[DD-RSH-CAM] zinc-blende ZnS (F-43m), Si on S's site: free-to-bound emission linewidth at room temperature (hole capture in charge state -1) = 0.40 eV